Crystal & Case & Theory & Remark & Transition level above valence band of amorphous Si3N4 (0/-1) [eV] \\
\hline
N_O near the SiO$_{2}$/Si$_{3}$N$_{4}$ interface & 1.4 Å deep in the a-SiO$_{2}$ layer measured from interface 2, bonded to 2 Si & TASK & one site in one model; the same calculation in HSE06 missed its lab check & 0.66 \\